Simulation summary

| crystal | system | theory | remark | quadrupole coupling C_Q of ¹⁷O [MHz] |
|---|---|---|---|---|
| amorphous InGaZnO4 of low density (5.24 g/cm³) | O atom (bonded to 1 In, 1 Ga and 1 Zn; 3.78 Å from the defect) at interstitial H (charge +1; as a hydroxyl; nearest metals Zn at 2.7 Å, Zn at 2.7 Å, Zn at 2.7 Å, Zn at 3.5 Å and In at 3.8 Å) | LAK on r²SCAN geometries | such values missed their lab check; a learned potential made the glass | 4.39 |